Simulation summary

Formula  Symmetry  System  Theory  Remark  ⁸⁹Y Fermi contact coupling a_iso [MHz]  Anisotropic ⁸⁹Y hyperfine parameter b (A∥ = a + 2b) [MHz]
cubic Y2O3  Ia-3  F on O's site next to interstitial H, charge -1, spin 1/2, about C1 symmetry, nucleus: Y with 6 O at 2.25 to 2.38 Å, 3.75 Å from the atom with the most spin  r²SCAN on HSE06 geometries  hardly checked against measurements for such a metal; the orbital term is left out, and may be large; the isotropic part lacks core polarization  -17.9  -2.83